pyrite sodium hyperoxide, (110) facet, thickness t = 7.7 Å by r2SCAN+D4 (remark: doubtful: it includes the strain energy of another functional's geometry) => surface energy γ 0.02 J m-2
Hg3Cd2S2Te3 (R3m) by SCAN+rVV10 (remark: doubtful: it includes the strain energy of another functional's geometry) => heat of formation -0.31 eV per atom
Ir3Ru (R-3m), (11-20) facet, thickness t = 6.7 Å by TM => electron work function 4.60 eV
GdCsS2 (R-3m), Rb_Cs, 1 out of 7 by optPBE-vdW => net magnetic moment of the simulation cell (spin only) 49 μ_B, highest spin moment of any atom 6.757 μ_B
PtCo2Ir (R-3m), (11-20) facet, thickness t = 4.0 Å by SOGGA (remark: doubtful: it includes the strain energy of another functional's geometry) => surface energy γ 2.88 J m-2
AlMo4Nb2Ti (R-3m), (10-10) facet, thickness t = 6.5 Å by SCAN+rVV10 => electronic DOS in a window of about ±0.2 eV centered on the Fermi energy 1.099 states/eV per atom
Al2InP2Sb (Imm2) by r2SCAN+D3(BJ)-ATM => heat of formation -0.42 eV per atom
ordered Na0.5Li0.5O (P63/mmc), (11-20) facet, thickness t = 8.2 Å by HSE06 hybrid DFT => IP 4.66 eV
La2PtZn3Ga4 (P-4m2), neutral Ga interstitial, 30-atom cell, from the pure elements by r2SCAN meta-GGA => formation energy 1.42 eV
Mo3S2SeTe3 (Cm), freestanding sheet, 2-layer-thick film by optB86b-vdW => computed minimum direct band gap 0.918 eV
YAlSi2 (P-3m1), (10-11) surface, 16.9 Å film by HSE06 hybrid DFT (remark: doubtful: it includes the strain energy of another functional's geometry) => surface energy γ 1.43 J m-2
Al2Ga2P3As (Cmm2) by GFN1-xTB (tight binding) => Debye temperature from elastic constants 375.1 K
Pt2Si3 (P63/mmc), Bi_Si (6-fold site), 2.38% Bi doping by mBEEF => electronic DOS in a window of about ±0.4 eV centered on the Fermi energy 0.283 states/eV per atom
NaCl-type tin(II) selenide, Ta_Sn, 1 out of 16 by r2SCAN meta-GGA (remark: doubtful: the moment doesn't fit the electron count, so bands are partly filled on this k-mesh) => net magnetic moment of the simulation cell (spin only) 2.235 μ_B, highest spin moment of any atom 1.289 μ_B
NiY2Ge6 (Amm2) by DFT (PBEsol) => electronic DOS in a window of about ±0.2 eV centered on the Fermi energy 0.259 states/eV per atom
In2IrO6 (P42/mnm) by DFT-LDA => magnetization M 0.00 μB per atom
AuTi3C (Pm-3m), Hf_Ti, 1 out of 21 by SOGGA => electronic DOS in a window of about ±0.4 eV centered on the Fermi energy 0.688 states/eV per atom
Hf3Ni2Ge4 (C2/m) by r2SCAN+rVV10 => computed energy gap 0.00 eV
ZrTeSe4 (C2/m), freestanding sheet, 1 layer thick by rev-vdW-DF2 => electron affinity χ 4.78 eV
Ta2Nb6AsP7 (Pm), neutral P vacancy (site 2 of 7), 32-atom cell by r2SCAN meta-GGA => average outward breathing displacement of the defect's nearest neighbours 0.022 Å, largest displacement magnitude among host-lattice atoms 0.068 Å
Li2NbF6 (P-31m), (11-20) surface, 9.9 Å film by DFT-LDA (remark: doubtful) => electron work function 4.81 eV
Mn2Ge (Fmmm) by r2SCAN meta-GGA => lattice constant a 5.294 Å, unit-cell parameter b 5.296 Å, c lattice constant 13.08 Å, ρ 6.612 g/cm3, mean nearest-neighbor separation 2.561 Å, average distance from Ge to its 9 nearest neighbors 2.621 Å
BaCu2In (R-3m) by r2SCAN meta-GGA => electronic DOS in a window of about ±0.4 eV centered on the Fermi energy 0.503 states/eV per atom
Al7P2As3Sb2 (R3m), Si substituting for P (site 2 of 2), 1 in 8 by HSE06 hybrid DFT (remark: doubtful) => net magnetic moment of the simulation cell (spin only) 0.000 μ_B, highest spin moment of any atom 0.000 μ_B
KAs (P212121), V_K× (9-fold site), K-rich limit, 32-atom supercell by TM (remark: doubtful: it includes the strain energy of another functional's geometry) => formation energy 1.77 eV
Mg3TlInGa3 (C2) by vdW-DF2 (remark: doubtful: it includes the strain energy of another functional's geometry) => enthalpy of mixing ΔH_mix from the Immm end members Mg3In2Ga3 and Mg3Tl2Ga3 6.581 meV atom⁻¹
RuIr2Si2 (P-3m1) by DFT (PBEsol) => electronic DOS in a window of about ±0.2 eV centered on the Fermi energy 0.545 states/eV per atom, arithmetic mean of the Voigt and Reuss shear moduli 108.2 GPa, Young's modulus (Voigt–Reuss–Hill average) 284.4 GPa, C11 417.4 GPa, C12 183.9 GPa, C13 196.9 GPa
InCu2BaSe4 (I-42m) by r2SCAN meta-GGA => ρ 5.675 g/cm3, mean nearest-neighbor separation 2.622 Å, lattice constant a 6.880 Å, c lattice constant 8.594 Å, average distance from Se to its 3 nearest neighbors 2.549 Å
RhNbSb (F-43m), (110) facet, thickness t = 10.9 Å by DFT (PBEsol) => electronic DOS in a window of about ±0.2 eV centered on the Fermi energy 0.793 states/eV per atom, spin polarisation near the Fermi level 12.26 %, highest spin moment of any atom 0.080 μ_B
UPS (P4/nmm), V_S×, 24-site supercell, all Δμ = 0 relative to the elemental phases by DFT (PBEsol) => formation energy 4.43 eV
Sn2AuSr (Cmcm) by r2SCAN meta-GGA => lattice constant a 4.705 Å, unit-cell parameter b 20.26 Å, c lattice constant 4.647 Å, ρ 7.826 g/cm3, mean nearest-neighbor separation 2.930 Å, shortest interatomic distance 2.675 Å
Cr2Y2CSi2 (C2/m), (100) facet, thickness t = 4.3 Å by DFT (PBEsol) => electronic DOS in a window of about ±0.2 eV centered on the Fermi energy 0.826 states/eV per atom, spin polarisation near the Fermi level 15.82 %, highest spin moment of any atom 2.197 μ_B